Crystal, Case, Method, Remark, Domain-wall energy [mJ/m²]
"(010)-oriented 180° domain boundary in polar orthorhombic Hf0.500Zr0.500O2, space group Pca2_1", "tetragonal distortion of opposite sign in the two domains, polar layers at the same height, Pbca locally, 1 random configuration, cell size 168 sites", PBEsol on r2SCAN+rVV10 geometries, not checked against measurements, -24